Calculated properties

Crystal, Case, Theory, Remark, "Layer-8-to-surface segregation energy, negative if favored [eV]", Segregation energy from the eighth atomic layer to the second atomic layer (a fourfold site next to two anions) (negative if favourable) [eV], Segregation energy from the eighth atomic layer to the second atomic layer (a threefold site next to one anion) (negative if favourable) [eV], "E_seg, L8 → L4 (negative if favorable) [eV]", "Segregation energy from layer 8 to layer 6, negative if favorable [eV]"
β phase of the clean AlAs(001)-c(4×4) surface, "neutral C atom on As's site, lateral cell area of 1.28 nm²", r²SCAN+rVV10, this method missed its lab check; a carrier lies partly on the slab's underside; may include the trapping of the dopant's carrier, 0.69, -0.01, 0.10, -0.66, 0.00